First-principles data

HSE06 hybrid DFT gives Ti_Hf in monoclinic hafnium dioxide (charge -1, spin 1/2, about C1 symmetry, nucleus: Hf with 7 O at 2.05 to 2.26 Å, 3.4 Å from the atom with the most spin) (remark: hardly checked against measurements for such a metal; the isotropic part lacks core polarization) a principal ¹⁷⁷Hf hyperfine value (smallest in size) of 7.35 MHz, a principal ¹⁷⁷Hf hyperfine value (middle in size) of 7.70 MHz and a principal ¹⁷⁷Hf hyperfine value (largest in size) of 8.09 MHz.